- layered hexagonal (held flat) AlN with Sr on 12.5% of the cation sites and Hf on 12.5% of the cation sites, stress-free, one quasi-random Al36Sr6Hf6N48 cell: DFT-PBEsol (remark: not checked against measurements) lattice constant a 3.521 Å, lattice constant c 4.281 Å
- zinc blende GaN with Mg on 12.5% of the cation sites and Mo on 4.17% of the cation sites, stress-free, one quasi-random Ga40Mg6Mo2N48 cell: DFT-PBEsol (remark: not checked against measurements) lattice constant a 4.538 Å
- NaCl-type MgO supercell (16 f.u.) with 2 Sc substituting for Mg and 2 N substituting for O, lowest arrangement found, stress-free, space group Fmmm, pseudocubic axes a ≤ b ≤ c: DFT-PBEsol (remark: not checked against measurements) lattice constant a 4.251 Å, lattice constant b 4.267 Å, lattice constant c 4.267 Å, volume per formula unit 19.35 Å³, largest deviation of a cell angle from 90° 0.2 degrees
- zinc and silicon co-doped AlN, hexagonal BN-like polymorph with planarity enforced, 16.7% and 16.7% of cation sites respectively, clamped to the wurtzite phase's (0001) plane at -2% biaxial strain, one quasi-random Al32Zn8Si8N48 cell: DFT (r2SCAN) (remark: not checked against measurements) lattice constant a 3.040 Å, lattice constant c 4.990 Å
- beryllium and germanium co-doped AlN, hexagonal BN-like polymorph with planarity enforced, 16.7% and 16.7% of cation sites respectively, stress-free, one quasi-random Al32Be8Ge8N48 cell: DFT (r2SCAN) (remark: not checked against measurements) lattice constant a 3.217 Å, lattice constant c 4.305 Å
- zinc-blende-type GaN alloyed with Li and Hf at cation fractions of 8.33% and 16.7%, respectively, stress-free, one quasi-random Ga36Hf8Li4N48 cell: r2SCAN+rVV10 (remark: not checked against measurements) lattice constant a 4.571 Å
- polar Pca2₁ phase of Hf₀.₅Zr₀.₅O₂ doped with N on 3.12% of anion sites and compensated by vacancies on 1.56% of O sites, (001) film at -2% biaxial strain, one quasi-random Hf16Zr16O61N2 cell: r2SCAN+rVV10 (remark: not checked against measurements) lattice constant a 5.143 Å, lattice constant b 4.941 Å, lattice constant c 5.150 Å
- Zn₀.₆₇Mg₀.₃₃O constrained to the flat-layered hexagonal structure and containing 8.33% Na on a cation basis plus compensating V_O on 4.17% of the O sublattice, stress-free, one quasi-random Zn28Mg16Na4O46 cell: r2SCAN+rVV10 (remark: not checked against measurements) lattice constant a 3.476 Å, lattice constant c 4.337 Å
- rock-salt BaO with 1 Ca for Ba in 16 formula units, stress-free, space group R3m, pseudocubic axes a ≤ b ≤ c: DFT-PBEsol (remark: not checked against measurements) lattice constant a 5.458 Å, lattice constant b 5.458 Å, lattice constant c 5.458 Å, volume per formula unit 40.65 Å³
- BAs (boron arsenide) (space group F4̄3m, no. 216), under a constant hydrostatic pressure of 4 GPa: RPBE lattice constant a 4.791 Å; vs lab value: BAs (zincblende, F-43m) at ambient pressure: a = 4.772 Å
- zinc and tin co-doped AlN, hexagonal BN-like polymorph with planarity enforced, 12.5% and 12.5% of cation sites respectively, stress-free, one quasi-random Al36Zn6Sn6N48 cell: DFT-PBEsol (remark: not checked against measurements) lattice constant a 3.355 Å, lattice constant c 4.359 Å
- zinc-blende-type AlN alloyed with Zn and Ge at cation fractions of 25% and 25%, respectively, stress-free, one quasi-random Al24Zn12Ge12N48 cell: DFT (LDA) (remark: not checked against measurements) lattice constant a 4.401 Å
- Ru (ruthenium) (space group Fm3̄m, no. 225), under a constant hydrostatic tension of 2 GPa: DFT-PBEsol lattice constant a 3.777 Å
- the 180° domain wall on (010) in polar orthorhombic (Pca21) Zr0.875Ti0.125O2, with the tetragonal pattern reversed and the polar layers in register, which is locally Pbca, one random arrangement of 168 sites: r2SCAN+rVV10 lattice constant a (of a single domain) 5.255 Å, lattice constant b (of a single domain) 5.019 Å, lattice constant c (of a single domain) 5.051 Å